{"compound": "Hg₇Mg₂S₆Se₄Zn", "space_group": "C2, monoclinic", "method": "revPBE0", "calculated band gap E_g [eV]": 1.7}
{"compound": "Cu3SbTe4", "space_group": "Fmm2", "method": "DFT (PBEsol)", "electronic density of states near the Fermi level (within about 0.4 eV) [states/eV per atom]": 0.400}